{"formula": "isolated slab with 6 metal-atom layers built from bulk antipolar Pbca HfO2 in the (001) orientation", "case": "10.0 × 5.2 × 5.0 Å cell setting, -3% equibiaxial strain, adsorbate-free", "xc": "r²SCAN+rVV10", "remark": "not checked against measurements", "average cation Bader charge in cation layer 1 from the surface (averaged over both surfaces) [e]": 2.57, "average cation Bader charge in cation layer 2 from the surface (averaged over both surfaces) [e]": 2.65, "average cation Bader charge in cation layer 3 from the surface (averaged over both surfaces) [e]": 2.65}
{"formula": "slab model of the orthorhombic Pca21 Hf0.5Zr0.5O2 (110) surface (free-standing, 6 cation layers)", "case": "adsorbate-free, polar along c, Hf and Zr ordered in alternate layers", "xc": "r²SCAN+rVV10", "remark": "not checked against measurements", "average cation Bader charge in cation layer 1 from the surface (averaged over both surfaces) [e]": 2.59, "average cation Bader charge in cation layer 2 from the surface (averaged over both surfaces) [e]": 2.65, "average cation Bader charge in cation layer 3 from the surface (averaged over both surfaces) [e]": 2.67}
{"formula": "freestanding ZrO2 membrane with (110) faces and 12 cation layers, derived from the tetragonal P42/nmc polymorph", "case": "indices based on a 3.6 × 3.6 × 5.2 Å unit cell, bare surfaces", "xc": "r²SCAN+rVV10", "remark": "not checked against measurements; it may have no barrier to the lower form; only metastable", "average cation Bader charge in cation layer 1 from the surface (averaged over both surfaces) [e]": 2.60, "average cation Bader charge in cation layer 2 from the surface (averaged over both surfaces) [e]": 2.67, "average cation Bader charge in cation layer 3 from the surface (averaged over both surfaces) [e]": 2.69, "average cation Bader charge in cation layer 4 from the surface (averaged over both surfaces) [e]": 2.69, "average cation Bader charge in cation layer 5 from the surface (averaged over both surfaces) [e]": 2.68, "average cation Bader charge in cation layer 6 from the surface (averaged over both surfaces) [e]": 2.68}